{"compound": "Ru2Co5", "space_group": "R-3m", "method": "r2SCAN+rVV10", "remark": "doubtful: it includes the strain energy of another functional's geometry", "E_form [eV atom⁻¹]": 0.1}
{"compound": "HfZrNb3MoN6", "space_group": "Amm2, #38", "method": "HSE06", "remark": "doubtful: it includes the strain energy of another functional's geometry", "E_form [eV atom⁻¹]": -1.2}
{"compound": "Pt8In", "space_group": "I4/mmm, #139", "method": "r2SCAN+SOC", "remark": "doubtful: it includes the strain energy of another functional's geometry", "E_form [eV atom⁻¹]": -0.2}
{"compound": "In2AlBSb4", "space_group": "Cm, #8", "method": "PBEsol", "E_form [eV atom⁻¹]": 0.2}
{"compound": "RhPt4Al5", "space_group": "P4/m, #83", "method": "MACE-MPA-0 (machine-learned potential)", "remark": "doubtful: it relaxed to a cell whose proportions differ from the given one's by over 8%", "E_form [eV atom⁻¹]": -1.0}
{"compound": "c-TiS2", "method": "r2SCAN", "E_form [eV atom⁻¹]": -1.5, "experiment": "TiS2 (A (low-temperature solid), P-3m1): formation enthalpy -1.4064 eV/atom (298 K)"}
{"compound": "Ag4Al3GaTe8", "space_group": "Cm, #8", "method": "r2SCAN", "E_form [eV atom⁻¹]": -0.3}
{"compound": "Au4Cu", "space_group": "I4/mmm, #139", "method": "MACE-MPA-0 (machine-learned potential)", "E_form [eV atom⁻¹]": 0.0}
{"compound": "KCuTe", "space_group": "P-6m2, #187", "method": "SevenNet-l3i5 (machine-learned potential)", "E_form [eV atom⁻¹]": -0.6}
{"compound": "TiIrO4", "space_group": "I41md", "method": "PBEsol", "E_form [eV atom⁻¹]": -1.9}
{"compound": "WS2O", "space_group": "Cmme", "method": "HSE06", "remark": "doubtful: it relaxed to a cell whose proportions differ from the given one's by over 8%", "E_form [eV atom⁻¹]": -0.7}
{"compound": "Li2HfCl6", "space_group": "R-3", "system": "sheet, 1 layer", "method": "PET-MAD-S 1.6 (machine-learned potential)", "remark": "doubtful: it includes the strain energy of another functional's geometry", "E_form [eV atom⁻¹]": -2.1}
{"compound": "Pt4Cu5Ge", "space_group": "P-1, #2", "method": "PBEsol", "E_form [eV atom⁻¹]": -0.2}
{"compound": "MnFe5", "space_group": "P6/mmm, #191", "method": "PBEsol", "E_form [eV atom⁻¹]": 0.1}
{"compound": "Sr2Sb2O4BrCl", "space_group": "Pm, #6", "method": "PBEsol", "E_form [eV atom⁻¹]": -2.1}
{"compound": "PbCd3Se2S2", "space_group": "Cm, #8", "method": "PET-MAD-S 1.6 (machine-learned potential)", "E_form [eV atom⁻¹]": -0.7}